Calculated properties

Q: What does r2SCAN+rVV10 on rescaled rev-vdW-DF2 geometries give for the ScSi(010) slab with one Hf atom substituted at the Si site 0.4 Å below its Sc-terminated surface (cell axes ordered c < a < b) (remark: the same calculation in rev-vdW-DF2 missed its lab check on pure metals; run without spin, though it may be magnetic; reference state: run without spin, though it may be magnetic)?
A: The segregation energy relative to the equivalent site 5.4 Å below the surface (negative if this site is favored) is -0.50 eV.

Q: What does r2SCAN+rVV10 on rescaled rev-vdW-DF2 geometries give for the Al-terminated NiAl(100) surface with one Al atom at 2.9 Å depth replaced by Ti (remark: the same calculation in rev-vdW-DF2 missed its lab check on pure metals)?
A: The segregation energy relative to the equivalent site 5.7 Å below the surface (negative if this site is favored) is -0.17 eV.

Q: What does rev-vdW-DF2 give for one Ti atom filling a single Co vacancy 1.9 Å beneath the Co/Si-terminated (110) facet of CoSi₂ (relaxed Ti position: off-site) (remark: this method missed its lab check on pure metals; metastable, as the impurity lies lower away from the site; reference state: metastable, as the impurity lies lower away from the site)?
A: The segregation energy relative to the equivalent site 3.8 Å below the surface (negative if this site is favored) is -0.63 eV.

Task: estimate the r2SCAN result for V replacing Re at the I2 fault, (0001) plane, in Re in P6₃/mmc (remark: not checked against measurements).
Answer: E_seg at the site nearest the fault plane, negative for binding -0.376 eV

Task: estimate the RPBE on rescaled rev-vdW-DF2 geometries result for one Nb atom filling a single Co vacancy 3.0 Å beneath the Co/Si-terminated (100) facet of CoSi (remark: the same calculation in rev-vdW-DF2 missed its lab check on pure metals).
Answer: segregation energy relative to the equivalent site 4.3 Å below the surface (negative if this site is favored) -0.46 eV

Task: estimate the r2SCAN result for Be_Pt at the (111) intrinsic stacking fault in Pt in Fm3̄m (remark: not checked against measurements; a lower structure may be missing).
Answer: E_seg at the site nearest the fault plane, negative for binding 0.091 eV and minimum segregation energy among sites near the fault, negative if attractive -0.036 eV

Q: What does HSE06 on r2SCAN geometries (VASP) give for Mn replacing In at the coherent twin interface with (111) twin plane in InP in F4̄3m (rotational twin, charge state -1) (remark: not checked against measurements; a relaxation didn't converge; uncertain by about 0.005 eV from the potential step across the fault)?
A: The dopant segregation energy at the site closest to the fault plane, taken from the side of the polar fault with the lower dopant energy, negative values meaning segregation is favored is 0.003 eV and the dopant segregation energy at the most favorable site near the fault, taken from the side of the polar fault with the lower dopant energy, negative values meaning segregation is favored is 0.000 eV.

Q: What does PBEsol on rescaled r2SCAN geometries (VASP) give for Te on Se's site at the I2 stacking fault on (0001) in CdSe in P63mc (charge 0) (remark: not checked against measurements)?
A: The E_seg at the site nearest the fault plane, negative for binding is -0.007 eV.